Simulation summary

Within r2SCAN+U, the (010) surface of orthorhombic Co2(TeO3)F2 (space group Pnma, #62) (top layer a half-occupied layer of TeO, then O) is found to have a moment within spheres of topmost atoms (Co) of 2.56 μB. Within r2SCAN, the (310) surface of orthorhombic Bi2SiO5 (space group Cmc21, #36) (top layer O, then O) is found to have an outer atoms move out from slab middle (O) of -0.44 Å. Within r2SCAN, one gallium and one zinc atom with their lattice sites swapped in orthorhombic ZnInGaO4 (space group Cmcm, #63) (charge: 0) is found to have an energy to exchange two nearby atoms of 0.51 eV. Within r2SCAN, tetragonal SrHfO3 is found to have a volume of 14 Å³/atom. Within r2SCAN, the (100) surface of cubic CaTiF6 (space group Fm-3m, #225) (top layer F, then CaTiF4) is found to have a surface energy of 0.3 J/m2. Within r2SCAN with HSE06 band edges, Si substituting for Al (SiAl) in monoclinic ordered Ga0.125Al0.875N (space group Cm, #8) (Wyckoff position 4b at (0.25, 0.25, 0.5)) (remark: further charges may be stable) is found to have a unpaired electrons (charge +1) of 0.00 and a unpaired electrons (charge 0) of 1. Al on In's site next to Al on In's site in bixbyite In2O3 (space group Ia-3) was studied in PBE0, where its binding energy (positive if they attract) (Al_In(0) + Al_In(0) → Al_In–Al_In(0)) equals -0.26 eV. Within r2SCAN, a neutral vacancy on the Y sublattice (VY) in tetragonal Y2FeIr4Ge3 (space group P-4m2, #115) (Y-rich conditions) is found to have a unrelaxed formation energy of 4.50 eV and a change of net moment of 0.0 μB. The (101) surface of tetragonal Ca2Bi (space group I4/mmm, #139) (top layer Ca, then Ca and Bi, from the bulk band edges) was studied in r2SCAN+rVV10, where its electron affinity equals 2.7 eV. Within r2SCAN with HSE06 band edges, a vacancy on the O sublattice (VO) in rhombohedral CaBi2HfO6 (space group R3, #146) (Wyckoff position 9b at (0.03, 0.75, 0.61), most favourable chemical potential limit for the defect) (remark: further charges may be stable) is found to have a formation energy with Fermi level in mid gap of 1.35 eV. Within r2SCAN, the (110) surface of zeta phase FeZn13 (top layer Zn, then 2 Zn) is found to have an outer atoms move out from slab middle (Zn) of 0.05 Å. Within HSE06, the (102) surface of RbSn2Br5 (space group I4/mcm) (ending in Sn over Br, from the bulk band edges) is found to have an ionization energy of 6.3 eV. Li substituting for Ca (LiCa) in orthorhombic CaGe2O5 (space group Pbam, #55) was studied in r2SCAN with HSE06 band edges (remark: further charges may be stable), where its transition level above valence band (0/-1) equals 1.65 eV and its transition level below conduction band (0/-1) equals 3.23 eV. The (100) surface of tetragonal Sc2MoO6 (space group P42/mnm, #136) (top layer O, then 2 O) was studied in r2SCAN, where its outer atoms move out from slab middle (O) equals 0.03 Å. The In self-interstitial (In_i) in triclinic In3AsSe6 (space group P-1, #2) (at the chemical potential limit most favorable to the defect) was studied in r2SCAN+rVV10 with HSE06 band edges (remark: further charges may be stable), where its formation energy with Fermi level in mid gap equals 1.49 eV. The (100) surface of monoclinic Zr4Co2In5 (space group P2/m, #10) (top layer a half-occupied layer of In, then In and Zr) was studied in r2SCAN, where its outer atoms move out from slab middle (In) equals 0.27 Å.